[DFT-HSE06] diamond-cubic Ge [Fd-3m], P on Ge's site next to interstitial O, at the measured lattice, charge +1, Cs symmetry: d(O–P) at the defect (64-atom host supercell, 1 k-point) = 1.563 angstrom